Calculated properties

According to PET-OMAD-S+D3(BJ) (machine-learned potential), monoclinic PtCl3I (space group C2/m) has a ΔH_f of -0.6 eV per atom.

According to r2SCAN+D3(BJ)-ATM, rhombohedral CdInPSe (space group R3m) has a ΔH_f of -0.5 eV per atom.

According to r2SCAN meta-GGA, PdAg7 (space group Fm-3m) has a ΔH_f of 0.0 eV per atom.

According to MACE-MPA-0 (machine-learned potential), TiV (space group Pm-3m) (remark: not the ground state) has a ΔH_f of 0.1 eV per atom.